Calculated properties

PBEsol+D3(BJ) gives the (1 0 0) facet of strontium gold tin sulfide (SrAu₂SnS₄) (space group I222, #23) (film 9.7 angstroms in thickness) an electron affinity χ of 3.83 eV.